DFT results

compound, symmetry, system, functional, remark, ΔEf [eV per atom]
In2B5N7, Cm, -, LDA, doubtful: it includes the strain energy of another functional's geometry, -0.76
Ir₃Fe₂Ni₂, "Cmcm, No. 63", -, PET-OMat-S (machine-learned potential), -, -0.02
BeZnSe2, Pmn21, -, r²SCAN+rVV10, doubtful: it includes the strain energy of another functional's geometry, -0.86
LaRhCuZn, "R3m, No. 160", -, MACE-MPA-0 (machine-learned potential), -, -0.46
VTe₅, "Cmcm, No. 63", "atomically thin sheet, 1 layer thick", HSE06+D3(BJ), doubtful: it includes the strain energy of another functional's geometry, -0.05
TiRu2Ni2Al3, Amm2, -, r²SCAN, -, -0.74
BaSrPtSi, "R3m, No. 160", -, SOGGA, doubtful: it includes the strain energy of another functional's geometry, -0.68
corundum-type Mg₄Ta₂O₉, -, -, SCAN, doubtful: it includes the strain energy of another functional's geometry, -3.16
BaCuBiTe₃, "P2₁/m, No. 11", -, PBEsol, -, -0.68
MgY₈S₄, "I4/m, No. 87", -, r²SCAN, doubtful: it includes the strain energy of another functional's geometry, -1.38
Nb3Mo3Pt2, R32, -, SevenNet-0 (machine-learned potential), -, -0.38
BaCoGa6, P4/mmm, -, vdW-DF-cx, doubtful: it includes the strain energy of another functional's geometry, -0.36